Calculated properties

wurtzite AlN [No. 186], Hᵢ defect, charge +1, atom: N with 1 H at 1.01 Å and 3 Al at 1.90 Å, 1.0 Å from the defect by PBEsol ΔSCF on r2SCAN geometries (remark: such values missed their lab check) -> core-level N 1s binding-energy shift (relative to the perfect crystal) 1.47 eV